Computed values

PbS2 (lead(IV) sulfide) (No. 140)
functional: hybrid DFT (HSE06)
theoretical Eg: 0.51 eV

V2FeRu (Pmma), 2 + 2 superlattice
functional: DFT (PBEsol)
crystal density: 8.702 g cm⁻³
mean nearest-neighbour (NN) spacing: 2.449 Å
a-axis lattice constant: 4.135 Å
b lattice parameter: 2.928 Å
lattice parameter c: 8.158 Å
avg. distance from Ru to its 8 NNs: 2.567 Å